Simulation summary

[r2SCAN+rVV10] RuO4 on the α-cristobalite SiO2(101) facet with 4.9 Si–CH3 moieties per nm², adsorbed as the whole molecule, 0.61 per square nanometre (remark: at best metastable, as a reacted form is lower in r2SCAN+rVV10): surface deformation energy = 0.03 eV, E_def(adsorbate) = 0.00 eV, adsorbate-surface interaction energy relative to the deformed fragments = -0.37 eV, E_c^nl contribution to E_ads = -0.24 eV, adsorption ΔZPE = 0.02 eV, top harmonic vibrational wavenumber of the adsorbate = 984 cm-1